With HSE06, we obtain for an interstitial Mg atom (Mg_i) in rocksalt PbSe in Fm-3m, cubic a nearest-neighbor Mg-Se distance (charge state +2) of 2.57 Å.